Computed values

HfF4(100) with one added HfF4 unit, reaction Hf(hfac)3* + F* + Hhfac(g) → Hf(hfac)4* + HF(g) at the added Hf atom (originally bonded to 6 F), in-plane supercell area: 1.52 nm2 by rev-vdW-DF2//r²SCAN+rVV10 (remark: not checked against measurements; a state may be metastable; crowded by its periodic images) → reaction energy of the ligand's uptake 0.14 eV
α-AlF3(01-12) with one added AlF3 unit, reaction Al* + F* + HBr(g) → AlBr* + HF(g) at the added Al atom (originally bonded to 5 F), 1.92 nm² cell by HSE06-D3(BJ)//r²SCAN+rVV10 (remark: not checked against measurements) → reaction energy of the ligand's uptake 0.23 eV